Computed values

| crystal | space group | functional | V/N [A^3/atom] |
|---|---|---|---|
| Zn₃RhNi₂ | #65 | r²SCAN | 12 |
| Pt₂NiMg₈ | #71 | r²SCAN | 18 |